## unsupported 6-cation-layer HfO₂ (001) slab cleaved from the monoclinic P21/c phase, NH₃ adsorbed on both faces, 2 per 26 Å² on each
HSE06 on r²SCAN+rVV10 geometries results
remark: this method missed its lab check; sensitive to the arrangement of H; the k-mesh can miss a band edge
bulk-referenced ionization potential (average of the two surfaces): 5.21 eV

## a free-standing (111) film of 5 cation layers cut from polar orthorhombic (Pca21) ZrO2, polar axis c, with 4 H2O taken up on each face and 1 × (H⁺ taken off on the positive face and H⁺ added on the negative face) per 46 Å² cell
r²SCAN+rVV10 results
remark: not checked against measurements; some molecules are loosely bound and turn easily; sensitive to the arrangement of H; the k-mesh can miss a band edge
ionisation potential at the positive polar surface: 6.32 eV
ionisation energy I of the surface with negative bound charge: 5.48 eV
electron affinity E_vac − E_C on the side with positive bound polarization charge: 1.85 eV
EA (negative polar face): 1.01 eV
theoretical band gap (counting any surface states): 4.47 eV

## substrate-free Hf₀.₅Zr₀.₅O₂ film 6 cation layers thick, cut parallel to the (110) plane of the tetragonal P42/nmc crystal, indexed on a 3.6 × 3.6 × 5.2 Å cell, Hf and Zr in alternate planes, at +1.5% biaxial strain, bare, held to its symmetry
one-shot HSE06 on r²SCAN+rVV10 orbitals and geometries results
remark: not checked against measurements; keeps its phase only while its symmetry is held; the k-mesh can miss a band edge
IP (average of both sides): 8.00 eV
E_vac − E_CBM averaged over both faces: 3.12 eV
theoretical band gap (counting any surface states): 4.87 eV